First-principles data

SrZnSn (P6₃/mmc) was studied in r²SCAN, where its real part of the dielectric constant at a wavelength of 633 nm equals 3.3 and its imaginary part of the dielectric constant at a wavelength of 633 nm equals 30.

Within r²SCAN, K2TlCuF6 (Fm-3m) is found to have an absolute value of the spin moment μS at the Cu site (SOC included) of 0.73 Bohr magnetons.